DFT results

RPBE predicts that a Ga dangling bond with two As and one O back-bond near the Al2O3/Ga-terminated GaAs(001) interface (0.8 Å into the GaAs from interface 1, the upper cation-terminated (001) face of GaAs against Al2O3, total charge 0, reaction: among the atoms of Ga• + HF, a step that breaks As-Ga, Al-O and F-H and forms Al-F) (remark: one path at one site in one model; the start is hardly a minimum; not checked against measurements) has an EIS relative to neutral DB + HF(g) of 0.67 eV.